crystal; space group; case; expt.; theory; remark; ΔE_f [eV per atom]
Cu₄In₃Sn; Pmm2, #25; -; -; LDA; doubtful: it includes the strain energy of another functional's geometry; 0.0
Cd3ZnS3Se; Ima2; -; -; LDA; doubtful: it includes the strain energy of another functional's geometry; -0.7
MgZnO₂; P3m1, #156; P3m1 ordered phase, 33% dissimilar pairs; -; PBE; -; -2.1
FeNi2; Cmmm; -; -; SevenNet-0 (machine-learned potential); -; 0.0
Er₂RuNi₃; P6₃/mmc, #194; -; -; PBE; -; -0.4
SnGe₃Si₂N₈; Pm, #6; -; -; PBE; doubtful; -0.2
SnSi4C5; R3m; -; -; PBE; -; 0.1
cubic aluminum antimonide; -; -; formation enthalpy = -50.4 kJ/mol (298 K); revTPSS; -; -0.1
WB₄ (tungsten tetraboride); Immm, #71; -; -; MACE-MPA-0 (machine-learned potential); -; -0.1
Cu3Au-type Ni₃Pt; -; -; -; SevenNet-l3i5 (machine-learned potential); -; -0.1
MgPtAs2; R3m; -; -; PBEsol; doubtful: it includes the strain energy of another functional's geometry; 0.0
CdC₂Se₂; Pc, #7; -; -; PBEsol+D3(BJ); doubtful: it includes the strain energy of another functional's geometry; 0.9
VSe₂ (vanadium diselenide); P-3m1, #164; -; -; LDA; -; -0.7
ZrNiSi₂; Pmn2₁, #31; -; -; PBEsol; -; -0.7
Fe₂Tc₂O₇; I4₁/amd, #141; -; -; PBE+U; -; -1.7
GaSb (gallium antimonide); Pm-3m, #221; -; GaSb (F-43m): formation enthalpy = -41.8 kJ/mol (298 K); PBEsol; -; 0.1
Bi3Sb2Te5; R-3m; -; -; PET-OMAD-S (machine-learned potential); -; -0.1
InAlGa2O6; Cm; -; -; MACE-MPA-0 (machine-learned potential); -; -2.2
MgAl₂S₂Se₂; I4₁md, #109; -; -; SCAN; doubtful: it includes the strain energy of another functional's geometry; -1.2
Ga₅Al₃N₃As₅; P3m1, #156; -; -; PET-OMAD-S (machine-learned potential); -; -0.3
Pt₂NCl; P-4m2, #115; -; -; optB88-vdW; -; 0.2
Hg₃S₂Se; I-4m2, #119; -; -; PBEsol; -; -0.2
InAgO; P4/mmm, #123; -; -; RPBE; -; -0.2
NbMoSe2Te2; P3m1; -; -; rev-vdW-DF2; -; -0.5
GeSSe; P3m1; -; -; r2SCAN+D3(BJ)-ATM; -; -0.2
In₅P₂As₃; C2, #5; -; -; PET-OMat-S+D3(BJ) (machine-learned potential); -; -0.2
Li₁₂Bi₄SO₁₁; Amm2, #38; -; -; PBE+D3(BJ); doubtful: it includes the strain energy of another functional's geometry; -1.6
ReSnS₂Se₂; P3m1, #156; -; -; LDA; doubtful: it includes the strain energy of another functional's geometry; -0.2
PbGe₃Te₄; Cmmm, #65; -; -; MACE-MPA-0 (machine-learned potential); -; -0.2
Pb₂CuO₂Cl₂; I4/mmm, #139; -; -; rev-vdW-DF2; -; -1.1
NaOH (sodium hydroxide); R3m, #160; -; NaOH (Cmcm): formation enthalpy = -425.8 kJ/mol, or -1.471 eV/atom (298 K); r2SCAN+D4; -; -1.4
PdPtGeSi; Pm, #6; -; -; PBEsol; -; -0.6